Formula  Case  Theory  Remark  s-like net spin within the atom's PAW radius [electrons]
low-density amorphous structure of InGaZnO$_{4}$ at 5.24 grams per cubic centimetre  H atom (neighbours Zn at 1.66 Å (which has 3 O), In at 1.97 Å (4 O); nearest O at 2.55 and 2.59 Å) at an O vacancy holding one H (charge 0; as H on metal; the missing O was bonded to 1 Ga and 2 Zn; nearest metals Ga at 1.7 Å, Zn at 1.8 Å, Zn at 1.8 Å, In at 3.1 Å and Zn at 3.5 Å)  LAK on r2SCAN geometries  a learned potential made the glass; it may ionize in a larger cell; this form is never the stable one in HSE06  0.024